Within HSE06 hybrid DFT, the (La_{Hf}–S_{O}) defect complex in monoclinic HfO2 (charge 0, spin 1/2, on the O site with 3 Hf at a mean 2.08 Å, about C1 symmetry, nucleus: Hf with 6 O at 2.04 to 2.24 Å and 1 S at 2.45 Å, 2.45 Å from the atom with the most spin) (remark: this charge is never the stable one; the isotropic part lacks core polarization) is found to have an isotropic ¹⁷⁷Hf hyperfine coupling a of 5.50 MHz and an axial ¹⁷⁷Hf hyperfine coupling b (A∥ = a + 2b) of 2.63 MHz.